RuCo3GeSi3 (R3, rhombohedral), -1% biaxial strain parallel to (0001) by PET-OMat-S (machine-learned potential) → volume per atom 11.7 A^3/atom
SrGaSiH (P3m1, trigonal) by PBEsol (remark: doubtful: the gap is so narrow that the bands may be inverted) → electron effective mass m* 0.29 mₑ
Co6PdNi5 (Immm, orthorhombic) by PBEsol → density of states N(E) averaged over approximately E_F ± 0.4 eV 1.177 states/eV per atom, spin polarization near the Fermi level -70.92 %, maximum local spin moment 1.706 μ_B
V7AlN2 (Fm-3m, cubic) by HSE06 → bulk modulus 246 GPa
Au5Sn (C2/m, monoclinic) by PBEsol → density of states N(E) averaged over approximately E_F ± 0.2 eV 0.280 states/eV per atom
Ru2Ir9Co (P4/mmm, tetragonal), +0.5% biaxial strain parallel to (100) by PBEsol → calculated band gap 0.00 eV
ordered Hg0.5Zn0.5S0.75Se0.25 (R3m, rhombohedral), using the Cd2Zn2S3Se cell parameters by HSE06 → calculated band gap 1.21 eV
BaTiS4 (C2/c, monoclinic) by MACE-MPA-0 (machine-learned potential) → lowest q = 0 optical phonon frequency ν_opt (minus sign if imaginary) 44.01 1/cm
ZrIrCo4 (F-43m, cubic), +1.5% uniaxial strain parallel to [001] by HSE06 → density of states N(E) averaged over approximately E_F ± 0.2 eV 0.448 states/eV per atom, spin polarization near the Fermi level -8.03 %, maximum local spin moment 2.154 μ_B
ordered Ba0.5Sr0.5RuO3 (P63/mmc, hexagonal), at 4 gigapascals by r2SCAN → (V − V_0)/V_0 -2.630 %
Ca5PdCd4 (P4/mmm) by PET-OMAD-S (machine-learned potential) → lowest q = 0 optical phonon frequency ν_opt (minus sign if imaginary) 38.05 1/cm
V2WNb2 (R-3m, rhombohedral), using the V2WMn2 cell parameters by PBEsol → bulk modulus 442 GPa